First-principles data

hole in MgO under strains of +1% and −3% / PBEsol+U / polaron stabilization energy 0.243 eV / hopping barrier height 0.399 eV / optical depth of the trap 1.82 eV
a hole in corundum In2O3 at strains of 0% and −2% / PBEsol+U / polaron stabilization energy 0.826 eV / hopping barrier height 0.423 eV / optical depth of the trap 2.14 eV
a hole in rutile SnO2 at strains of +1% and −2% / PBEsol+U / polaron stabilization energy 0.972 eV / hopping barrier height 0.489 eV / optical depth of the trap 2.46 eV